Simulation summary

[HSE] hexagonal La2O3 [P-3m1], Hf on La's site next to interstitial O, charge 0, spin 1/2, about Cs symmetry, nucleus: La with 7 O at 2.37 to 2.72 Å, 2.42 Å from the atom with the most spin (remark: this charge is never the stable one; the isotropic part lacks core polarization): isotropic ¹³⁹La hyperfine coupling a = 62.5 MHz, axial ¹³⁹La hyperfine coupling b (A∥ = a + 2b) = 21.2 MHz